{"compound": "Ru3GaAl2", "space_group": "No. 65", "system": "(010) face, film 12.6 angstroms in thickness", "method": "PBEsol", "work function Φ [eV]": 4.84}
{"compound": "ScGeTaO6", "space_group": "No. 102", "system": "(100) face, film 9.3 angstroms in thickness", "method": "HSE06", "calculated electronic band gap [eV]": 4.34}
{"compound": "niobium gallium carbide (Nb2GaC)", "space_group": "No. 166", "system": "(11-20) face, film 4.7 angstroms in thickness", "method": "r2SCAN+D3(BJ)-ATM", "calculated electronic band gap [eV]": 0.00}
{"compound": "HfZr4CN4", "space_group": "No. 44", "system": "(010) face, film 4.6 angstroms in thickness", "method": "HSE06", "work function Φ [eV]": 2.57}
{"compound": "Pt4BiSb3Se4", "space_group": "No. 8", "method": "LDA", "remark": "doubtful: the average over energy may be far from the value at the Fermi level itself, and can even change the other way", "electronic DOS in a window of about ±0.4 eV centered on the Fermi energy [states/eV per atom]": 0.420}
{"compound": "Mo2SeTe3", "space_group": "No. 6", "system": "isolated sheet, 2-layer stack", "method": "r2SCAN+D3(BJ)", "average nearest-neighbor distance [angstrom]": 2.642, "vertical distance between the top and bottom atoms [angstrom]": 10.90, "mean interlayer d-spacing [angstrom]": 7.013}
{"compound": "InAl2P2As", "space_group": "No. 8", "system": "(010) face, film 4.0 angstroms in thickness", "method": "r2SCAN", "specific surface energy [J/m^2]": 0.69}
{"compound": "LaPdBi2", "space_group": "No. 12", "method": "PBEsol", "cell length a [angstrom]": 6.618, "unit-cell parameter b [angstrom]": 6.619, "unit-cell parameter c [angstrom]": 10.15}
{"compound": "Co3AuSb12", "space_group": "No. 148", "method": "vdW-DF-cx", "electronic DOS in a window of about ±0.4 eV centered on the Fermi energy [states/eV per atom]": 0.441}
{"compound": "ferroelectric LiNbO3", "space_group": "R3c", "system": "As substituting for Li, 1 in 8", "method": "r2SCAN", "cell length a [angstrom]": 5.227, "unit-cell parameter c [angstrom]": 13.92, "doped-site bond distance d_avg, averaged over the 6 nearest neighbours [angstrom]": 2.130, "change in average atomic volume [%]": 3.777}
{"compound": "Cs2LiMnO4", "space_group": "No. 36", "system": "iron substituting for manganese, on 1 of 4 sublattice sites", "method": "r2SCAN", "net spin magnetisation per cell [μB]": 9, "largest atomic spin magnetic moment [μB]": 2.183}
{"compound": "PdZrSb2", "space_group": "No. 129", "system": "(100) face, film 8.5 angstroms in thickness", "method": "PET-OMAD-S (machine-learned potential)", "specific surface energy [J/m^2]": 1.01}